{"formula": "4H-SiC", "sg": "P63mc", "case": "F on C's site, 4H polytype, hexagonal (h) C site, charge +1, F relaxed off the site, no free-carrier scattering, 1e20 defects/cm³", "xc": "HSE06 (partly with r2SCAN force constants) + T-matrix and Boltzmann transport", "remark": "the same calculation in r2SCAN missed its lab check on dopants that give free carriers; the defect's scattering is probably a little low; from a small supercell, whose images affect the defect strongly", "κL (⊥ c, 300 K) [W/(m·K)]": 176, "lattice thermal conductivity along the c axis at 300 K [W/(m·K)]": 152}